Relaxed structures from a DFT study of Cd on In's site at the In core of the 90° Shockley partial in InP (F-43m)

They can include metastable forms and reference structures, such as a clean host or a free molecule. Learned potentials proposed many of the starting structures, and made any amorphous part.

The defect in the dipole's cell (CdIn287P288, charge +1), relaxed in r2SCAN:
576
Lattice="20.4103 -20.5032 0.021 22.9027 20.5032 -0.0398 0 0 16.707" pbc="T T T"
In 23.618 -16.658 0.016
In 18.699 -13.241 0.01
P 11.415 -10.668 0.025
In 30.702 -6.425 0.018
In 8.953 -6.321 0.02
P 30.784 -3.86 0.004
P 37.695 -3.929 -0.002
P 8.876 -3.779 0.026
In 3.97 -2.984 0.013
In 1.122 0.426 0.009
In 8.304 0.437 0.043
P 36.878 2.935 -0.007
P 17.415 6.432 -0.006
P 24.594 6.423 -0.011
P 31.881 6.362 0.039
In 19.821 7.274 -0.012
In 27.018 7.271 -0.003
In 34.305 7.253 -0.006
P 12.649 9.799 -0.016
P 19.833 9.824 -0.002
P 27.053 9.83 -0.006
In 15.043 10.634 0.027
In 22.232 10.691 -0.012
In 29.474 10.692 0.009
P 22.182 13.248 -0.016
P 29.449 13.252 -0.011
In 17.394 14.028 -0.007
In 24.589 14.104 -0.02
P 24.457 16.661 -0.035
In 19.641 17.494 -0.031
P 3.551 -0.443 0.078
In 31.866 3.784 0.111
P 15.007 13.179 0.084
In 33.187 -3.083 0.285
P 33.935 -0.614 0.9
P 36.007 -0.628 1.742
In 11.486 0.653 1.913
P 12.75 -3.764 1.96
P 30.052 -0.495 2
P 22.941 -0.431 2.049
In 25.385 0.45 1.983
In 40.854 0.447 2.041
In 6.747 3.911 2.047
In 9.047 7.306 2.036
P 22.849 20.056 2.05
P 17.626 -17.509 2.091
In 20.036 -16.65 2.097
P 19.912 -14.097 2.094
P 27.075 -14.05 2.073
In 15.029 -13.271 2.1
In 22.316 -13.242 2.094
P 15.035 -10.693 2.095
P 22.285 -10.685 2.086
P 29.444 -10.661 2.077
In 31.856 -9.889 2.084
In 10.212 -9.76 2.116
In 17.46 -9.832 2.095
In 24.681 -9.819 2.087
P 31.845 -7.354 2.088
P 17.519 -7.263 2.097
P 24.721 -7.264 2.08
P 10.229 -7.178 2.101
In 19.944 -6.414 2.086
In 27.119 -6.416 2.08
In 12.678 -6.319 2.05
P 27.229 -3.859 2.068
P 5.22 -3.81 2.119
P 20.103 -3.85 2.085
In 36.517 -3.139 2.1
In 15.22 -3.031 2.059
In 22.527 -2.974 2.071
In 29.625 -3.035 2.088
In 7.651 -2.928 2.114
P 15.76 -0.473 2.091
In 4.816 0.431 2.132
In 18.216 0.424 2.078
P 4.395 2.975 2.078
P 18.47 2.977 2.068
P 25.701 2.995 2.055
P 11.363 3.154 2.065
In 35.545 3.721 2.08
In 28.16 3.828 2.068
In 13.772 3.931 2.114
In 20.884 3.853 2.067
P 35.506 6.316 2.069
P 20.991 6.407 2.078
P 28.239 6.394 2.079
P 13.826 6.461 2.076
In 30.674 7.241 2.131
In 16.234 7.262 2.092
In 23.398 7.281 2.078
P 16.24 9.804 2.11
P 23.432 9.839 2.079
P 30.704 9.82 2.097
In 18.633 10.661 2.089
In 25.846 10.7 2.079
P 18.585 13.212 2.091
P 25.813 13.261 2.073
In 20.972 14.085 2.075
In 28.232 14.132 2.075
P 20.839 16.64 2.058
In 23.227 17.509 2.052
In 34.226 -6.535 2.219
P 7.285 -0.37 2.239
P 33.032 2.886 2.249
P 34.168 -3.998 2.406
In 32.354 0.419 2.647
P 12.329 -0.481 4.001
In 28.83 0.432 4.031
In 37.09 0.427 3.993
In 11.629 -2.994 4.101
P 26.444 -0.437 4.119
P 39.57 -0.438 4.059
In 21.759 0.438 4.147
P 22.067 2.987 4.15
P 36.85 2.969 4.149
In 39.29 3.835 4.132
In 24.493 3.859 4.143
P 10.239 6.533 4.138
P 24.437 16.65 4.147
In 19.641 17.526 4.134
P 21.229 -17.522 4.184
In 23.625 -16.661 4.188
P 16.275 -14.109 4.182
P 23.504 -14.107 4.182
In 18.695 -13.252 4.181
In 25.892 -13.243 4.18
P 11.418 -10.683 4.195
P 18.677 -10.692 4.177
P 25.851 -10.693 4.174
In 28.243 -9.859 4.17
In 13.837 -9.787 4.181
In 21.089 -9.835 4.175
P 21.143 -7.276 4.168
P 28.248 -7.32 4.17
P 13.867 -7.208 4.167
In 30.661 -6.587 4.182
In 16.309 -6.378 4.18
In 23.545 -6.405 4.166
In 9.028 -6.253 4.193
P 30.643 -4.065 4.16
P 37.705 -3.903 4.202
P 16.44 -3.803 4.183
P 23.69 -3.848 4.157
P 9.048 -3.645 4.202
In 3.937 -2.99 4.192
In 18.904 -2.987 4.168
In 26.094 -2.983 4.153
P 3.557 -0.443 4.174
P 19.307 -0.44 4.195
In 1.147 0.431 4.152
In 14.692 0.457 4.221
P 14.929 2.998 4.156
P 29.353 2.95 4.178
P 7.855 3.112 4.165
In 17.328 3.852 4.169
In 10.21 4.012 4.198
P 17.404 6.401 4.178
P 24.607 6.419 4.158
P 31.876 6.352 4.243
In 34.308 7.235 4.164
In 12.648 7.301 4.17
In 19.805 7.259 4.169
In 27.03 7.282 4.162
P 12.641 9.836 4.169
P 19.827 9.81 4.173
P 27.076 9.849 4.163
In 15.051 10.621 4.208
In 22.224 10.682 4.168
In 29.5 10.731 4.175
P 22.176 13.237 4.163
P 29.505 13.311 4.161
In 17.396 14.046 4.185
In 24.58 14.095 4.158
In 31.849 3.774 4.331
P 15.028 13.157 4.26
In 8.351 0.595 4.395
In 32.929 -3.12 4.485
P 32.255 -0.632 5.124
In 10.815 0.597 5.738
P 30.175 -0.628 5.942
P 36.126 -0.501 6.138
In 40.827 0.431 6.149
P 20.113 -3.852 6.244
In 29.586 -3.121 6.233
In 22.533 -2.977 6.246
P 22.933 -0.434 6.231
In 25.347 0.464 6.228
P 25.68 3.007 6.242
P 11.42 3.051 6.199
In 20.893 3.846 6.243
In 28.124 3.858 6.237
P 13.83 6.433 6.241
In 9.045 7.309 6.244
In 23.403 7.272 6.247
P 25.804 13.244 6.245
In 20.975 14.097 6.248
In 28.22 14.104 6.244
P 20.835 16.655 6.227
In 23.224 17.523 6.232
P 22.861 20.073 6.198
P 17.601 -17.522 6.263
In 20.019 -16.665 6.27
P 19.901 -14.109 6.271
P 27.073 -14.058 6.283
In 22.307 -13.253 6.271
In 15.073 -13.232 6.273
P 15.056 -10.668 6.264
P 22.277 -10.695 6.265
P 29.442 -10.655 6.266
In 31.851 -9.869 6.285
In 10.217 -9.773 6.283
In 17.479 -9.822 6.263
In 24.672 -9.827 6.26
P 17.534 -7.26 6.251
P 24.708 -7.274 6.258
P 31.845 -7.331 6.294
P 10.23 -7.186 6.283
In 19.956 -6.411 6.254
In 27.107 -6.442 6.26
In 12.674 -6.323 6.273
P 27.193 -3.89 6.253
P 5.201 -3.845 6.27
P 12.741 -3.733 6.296
In 36.509 -3.048 6.274
In 7.614 -2.932 6.272
In 15.243 -2.934 6.292
P 7 -0.435 6.327
In 4.627 0.424 6.305
In 18.111 0.431 6.297
P 4.369 2.981 6.269
P 18.485 2.975 6.252
In 35.638 3.843 6.279
In 6.732 3.896 6.281
In 13.802 3.887 6.256
P 20.997 6.404 6.252
P 28.228 6.417 6.258
P 35.555 6.402 6.255
In 16.229 7.258 6.272
In 30.661 7.267 6.306
P 16.241 9.802 6.294
P 23.433 9.83 6.253
P 30.699 9.839 6.271
In 18.636 10.654 6.263
In 25.846 10.685 6.252
P 18.594 13.203 6.264
In 34.237 -6.524 6.364
P 15.652 -0.388 6.4
P 33.217 2.94 6.43
P 34.192 -3.982 6.482
In 33.847 0.466 6.821
P 10.55 -0.449 8.076
P 26.64 -0.425 8.241
In 29.129 0.441 8.182
In 37.366 0.404 8.171
In 28.266 -9.8 8.349
P 21.143 -7.268 8.346
P 13.898 -7.239 8.337
In 16.336 -6.409 8.343
In 23.548 -6.398 8.346
P 16.49 -3.851 8.331
P 23.702 -3.836 8.335
In 18.933 -2.996 8.337
In 26.106 -2.954 8.334
In 11.267 -2.923 8.278
P 19.37 -0.459 8.316
P 39.754 -0.452 8.285
In 21.772 0.444 8.311
P 36.878 2.934 8.347
P 7.923 2.984 8.338
P 22.074 2.991 8.333
P 29.387 2.982 8.305
P 15.003 3.103 8.336
In 39.295 3.846 8.328
In 10.274 3.908 8.299
In 17.377 3.909 8.341
In 24.491 3.871 8.332
P 24.598 6.424 8.342
P 10.246 6.453 8.308
In 34.306 7.25 8.348
In 12.645 7.266 8.329
In 19.835 7.29 8.343
P 12.645 9.803 8.337
P 27.053 9.83 8.347
In 22.24 10.699 8.341
P 29.441 13.248 8.343
P 22.185 13.254 8.338
In 17.394 14.03 8.347
In 24.591 14.107 8.334
P 24.458 16.663 8.319
In 19.641 17.495 8.323
P 21.213 -17.525 8.363
In 23.605 -16.657 8.373
P 16.281 -14.1 8.365
P 23.504 -14.099 8.363
In 18.7 -13.245 8.362
In 25.883 -13.196 8.356
P 11.416 -10.671 8.379
P 18.677 -10.684 8.354
P 25.869 -10.647 8.351
In 13.844 -9.81 8.357
In 21.09 -9.829 8.353
P 28.301 -7.249 8.352
In 8.954 -6.374 8.376
In 30.702 -6.424 8.371
P 30.784 -3.859 8.357
P 37.694 -3.927 8.351
P 8.849 -3.817 8.379
In 3.968 -2.982 8.369
P 3.545 -0.442 8.433
In 1.116 0.425 8.363
In 8.163 0.408 8.418
P 17.442 6.449 8.353
P 31.881 6.362 8.392
In 27.021 7.271 8.35
P 19.843 9.838 8.353
In 15.041 10.636 8.382
In 29.474 10.686 8.363
P 15.007 13.181 8.438
In 14.527 0.592 8.533
In 31.865 3.784 8.463
In 33.187 -3.083 8.639
P 33.935 -0.613 9.254
In 12.048 0.601 9.835
P 36.007 -0.627 10.096
P 12.756 -3.72 10.287
In 25.401 0.453 10.329
P 17.626 -17.511 10.448
P 27.076 -14.058 10.426
P 15.038 -10.698 10.448
P 22.284 -10.684 10.442
P 29.442 -10.663 10.428
In 31.853 -9.887 10.437
In 17.465 -9.839 10.444
In 24.679 -9.816 10.442
P 31.844 -7.351 10.442
P 17.526 -7.272 10.439
P 24.72 -7.26 10.435
In 19.949 -6.416 10.435
In 27.117 -6.411 10.436
In 12.677 -6.305 10.392
P 20.114 -3.854 10.428
P 27.227 -3.853 10.423
In 22.534 -2.97 10.42
In 29.624 -3.033 10.442
In 15.28 -2.948 10.396
P 15.919 -0.456 10.42
P 30.047 -0.492 10.353
P 22.964 -0.429 10.384
In 18.286 0.427 10.426
In 40.86 0.446 10.399
P 4.385 2.974 10.433
P 11.422 3.048 10.376
P 18.512 2.982 10.422
P 25.708 2.999 10.409
In 35.545 3.72 10.434
In 28.164 3.832 10.422
In 6.741 3.898 10.397
In 20.905 3.86 10.425
In 13.779 3.957 10.387
P 35.505 6.316 10.424
P 21.007 6.415 10.431
P 28.242 6.397 10.433
P 13.84 6.486 10.43
In 9.049 7.302 10.381
In 16.245 7.275 10.438
In 23.409 7.287 10.432
P 23.438 9.844 10.433
In 18.638 10.67 10.442
In 25.85 10.702 10.435
P 18.588 13.219 10.445
P 25.815 13.263 10.427
In 20.975 14.09 10.429
In 28.233 14.127 10.437
P 20.84 16.645 10.412
In 23.228 17.512 10.407
P 22.858 20.059 10.414
In 20.035 -16.651 10.456
P 19.911 -14.098 10.45
In 15.03 -13.276 10.453
In 22.315 -13.242 10.45
In 10.217 -9.763 10.473
P 10.235 -7.177 10.462
P 5.227 -3.816 10.468
In 36.516 -3.139 10.455
In 7.654 -2.927 10.516
In 4.786 0.429 10.506
In 30.677 7.244 10.486
P 16.246 9.816 10.464
P 30.706 9.824 10.452
In 34.226 -6.534 10.572
P 7.242 -0.384 10.639
P 33.031 2.886 10.602
P 34.167 -3.997 10.761
In 32.351 0.42 11
P 12.32 -0.413 12.228
In 37.09 0.428 12.346
P 39.57 -0.438 12.414
In 28.829 0.434 12.387
In 10.237 3.974 12.447
P 21.231 -17.522 12.542
In 23.628 -16.661 12.548
P 16.275 -14.109 12.537
P 23.505 -14.107 12.538
In 18.695 -13.251 12.536
In 25.893 -13.243 12.529
P 18.676 -10.691 12.531
P 25.851 -10.692 12.527
In 28.243 -9.859 12.521
In 13.835 -9.779 12.525
In 21.088 -9.834 12.529
P 21.141 -7.273 12.523
P 28.247 -7.32 12.524
P 13.866 -7.199 12.505
In 30.66 -6.586 12.537
In 16.315 -6.393 12.519
In 23.543 -6.401 12.521
P 30.642 -4.064 12.515
P 16.461 -3.828 12.507
P 23.688 -3.843 12.512
In 3.942 -2.992 12.546
In 18.918 -2.993 12.51
In 26.092 -2.978 12.509
In 11.671 -2.906 12.467
P 19.413 -0.46 12.522
P 26.442 -0.432 12.477
In 1.155 0.432 12.523
In 14.712 0.413 12.463
In 21.831 0.441 12.503
P 14.933 2.977 12.452
P 22.085 2.993 12.511
P 29.354 2.952 12.533
P 36.849 2.97 12.503
P 7.869 3.098 12.504
In 17.32 3.844 12.493
In 39.29 3.835 12.488
In 24.506 3.865 12.502
P 17.411 6.397 12.522
P 24.615 6.425 12.514
P 10.246 6.508 12.469
In 34.308 7.238 12.519
In 12.644 7.308 12.509
In 19.808 7.259 12.516
In 27.036 7.287 12.518
P 12.639 9.841 12.523
P 19.83 9.811 12.525
P 27.081 9.854 12.518
In 22.227 10.683 12.521
In 29.505 10.738 12.532
P 22.178 13.239 12.516
P 29.514 13.318 12.518
In 17.396 14.048 12.539
In 24.582 14.097 12.513
P 24.44 16.651 12.498
In 19.642 17.527 12.488
P 11.419 -10.68 12.554
In 9.04 -6.237 12.559
P 37.706 -3.901 12.556
P 9.079 -3.632 12.567
P 3.568 -0.444 12.564
P 31.877 6.354 12.598
In 15.05 10.624 12.558
P 15.028 13.16 12.614
In 31.85 3.776 12.685
In 32.928 -3.12 12.839
In 8.365 0.581 12.767
P 32.253 -0.631 13.478
In 10.873 0.655 14.024
P 30.173 -0.627 14.298
P 36.124 -0.501 14.49
In 40.826 0.432 14.505
P 11.408 3.105 14.52
In 13.783 3.901 14.496
P 17.603 -17.52 14.619
In 20.021 -16.663 14.627
P 19.901 -14.106 14.627
P 27.079 -14.056 14.631
In 22.307 -13.251 14.625
In 15.071 -13.226 14.625
P 15.052 -10.661 14.613
P 22.275 -10.693 14.621
P 29.446 -10.663 14.613
In 31.851 -9.869 14.639
In 10.218 -9.755 14.641
In 17.477 -9.821 14.617
In 24.671 -9.826 14.612
P 17.529 -7.26 14.605
P 24.706 -7.272 14.612
P 31.845 -7.331 14.649
P 10.238 -7.172 14.644
In 19.952 -6.412 14.61
In 27.106 -6.442 14.614
In 12.679 -6.288 14.611
P 20.11 -3.852 14.601
P 27.191 -3.89 14.608
P 5.203 -3.841 14.62
P 12.755 -3.724 14.628
In 29.584 -3.121 14.588
In 15.234 -3.034 14.616
In 22.532 -2.976 14.603
In 36.509 -3.048 14.628
P 15.779 -0.481 14.592
P 22.947 -0.435 14.611
In 18.235 0.425 14.583
In 25.358 0.465 14.596
P 4.389 2.982 14.622
P 18.473 2.978 14.595
P 25.685 3.008 14.602
In 20.89 3.849 14.595
In 35.638 3.845 14.633
In 6.752 3.9 14.615
In 28.128 3.861 14.595
P 13.835 6.44 14.584
P 20.995 6.405 14.605
P 28.231 6.419 14.615
P 35.555 6.404 14.609
In 9.054 7.298 14.572
In 16.232 7.263 14.605
In 23.403 7.273 14.601
P 16.243 9.805 14.645
P 23.432 9.83 14.607
P 30.703 9.844 14.627
In 18.638 10.654 14.613
In 25.846 10.687 14.606
P 18.595 13.203 14.617
P 25.806 13.245 14.599
In 20.976 14.096 14.601
In 28.223 14.108 14.602
P 20.837 16.654 14.58
In 23.226 17.522 14.585
P 22.857 20.072 14.557
In 34.237 -6.524 14.718
In 7.629 -2.956 14.653
P 7.057 -0.444 14.724
In 4.675 0.427 14.685
In 30.664 7.272 14.661
P 34.191 -3.982 14.836
P 33.217 2.941 14.784
In 33.845 0.467 15.174
P 10.787 -0.37 16.466
In 29.13 0.44 16.54
In 37.363 0.404 16.523
Cd 11.315 -2.923 16.649
P 39.749 -0.455 16.637
P 26.641 -0.428 16.608
In 10.257 3.943 16.613
P 21.223 -17.523 16.716
P 16.279 -14.095 16.717
P 23.509 -14.099 16.714
In 25.887 -13.195 16.703
P 18.673 -10.679 16.712
P 25.87 -10.647 16.702
In 13.841 -9.802 16.708
In 21.087 -9.827 16.708
In 28.27 -9.807 16.698
P 21.138 -7.265 16.704
P 28.302 -7.255 16.703
P 13.889 -7.235 16.684
In 16.328 -6.415 16.702
In 23.546 -6.399 16.702
P 16.483 -3.853 16.696
P 23.698 -3.837 16.694
In 18.927 -3.005 16.693
In 26.103 -2.956 16.69
P 19.344 -0.46 16.691
In 21.761 0.44 16.681
In 15.083 0.659 16.682
P 7.926 2.998 16.689
P 22.061 2.988 16.687
P 29.388 2.98 16.661
P 14.903 3.136 16.671
In 17.357 3.896 16.685
In 24.484 3.87 16.687
In 39.293 3.85 16.681
P 10.246 6.477 16.661
In 12.649 7.262 16.674
